Calculated properties

According to HSE06-D3(BJ)//r²SCAN+rVV10, the reaction La* + 3 F* + 2 N2H4(g) → La vacancy + LaF3(N2H4)2(g) at a top La atom (originally bonded to 9 F) on (0001) facet of LaF3 (surface area of 1.33 nm² per cell) (remark: not checked against measurements) has an overall reaction energy per atom removed of 3.87 eV.
According to HSE06 on r²SCAN+rVV10 geometries, the tetragonal polymorph of Hf0.5Zr0.5O2 (P42/nmc) with cerium replacing 6.25% of the host cations (epitaxially strained to the (111) plane of the polar phase at 0% biaxial strain, in its own lowest-energy orientation, single Hf15Zr15Ce2O64 SQS) (remark: not checked against measurements) has a computed band gap (counting any defect levels) of 4.29 eV.